DFT results

| compound | symmetry | method | V/N [A^3/atom] |
|---|---|---|---|
| ordered Al<sub>0.25</sub>Ga<sub>0.75</sub>Sb | P-43m | r2SCAN | 29.0 |
| Ag<sub>2</sub>BaS<sub>2</sub>Se<sub>2</sub>Sn | C2 | r2SCAN | 27.0 |